Q: What does SevenNet-l3i5 (machine-learned potential) give for anti-NiAs-type niobium mononitride (started as P63/mmc (form 2))?
A: The energy relative to the P63/mmc (form 1) phase is -162.6 meV/atom.